First-principles data

| compound | symmetry | system | theory | result |
|---|---|---|---|---|
| Hg7Se5Te2 | R3m | +1.5% biaxial strain in the (0001) plane, other dimensions held | r²SCAN | mean distance to the nearest neighbour 2.721 Å; shortest distance from Te to its first shell of neighbours 2.822 Å; longest distance from Te to its first shell of neighbours 2.864 Å |
| As2B5N3 | Cm, no. 8 | +2% (001) biaxial strain, out-of-plane dimension fixed | r²SCAN | mean distance to the nearest neighbour 1.686 Å; shortest distance from As to its first shell of neighbours 1.981 Å; longest distance from As to its first shell of neighbours 2.068 Å |